* Ni, (0001) film, about 8 Å thick, with Pd for the outermost Ni: DFT-PBE work function φ 5.13 eV
* CoAuAgGa(110) surface in #99, 6.1 Å thick film: DFT-PBEsol work function φ 4.73 eV
* GaAl3, (100) film, about 13 Å thick ({211} on the underlying cubic axes), with In for the outermost Ga: DFT-PBE work function φ 3.93 eV
* Ta2W(110) surface in #123, 4.6 Å thick film: r²SCAN+rVV10 work function φ 4.68 eV
* W6C5 in C2/m, (110) surface, 4.4 Å film: DFT (r2SCAN) work function φ 4.29 eV
* ordered Cd0.5Zn0.5(11-20) surface in #187, 10.2 Å thick film: PW91 work function φ 4.02 eV
* Ta2Sn2Se3S5, 2D sheet: DFT-PBEsol work function φ 5.34 eV
* GeSb2Se4, As incorporated on the Se sublattice (As_Se) (site 4 of 4) in a sheet, 1/16 substitution: vdW-DF-C09 (remark: doubtful) work function φ 5.12 eV